Simulation summary

Within optB86b-vdW, W2GaC in R3m is found to have a density of electronic states g(E) within roughly 0.2 eV on either side of the Fermi level of 0.642 states/eV per atom and an avg. Fermi velocity v$_{F}$ of 4.139 10⁵ m/s.